Computed values

compound, case, theory, remark, shortest nonbonded distance from adsorbate H to surface O [Å], largest change in C-H bond length on adsorption [Å]
CH4 on amorphous SiO2 with 4.1 Si-CH3 groups/nm², "molecular adsorption, coverage 0.69 nm⁻²", r²SCAN+rVV10, "one small patch, and a learned potential made the glass", 2.81, 0.002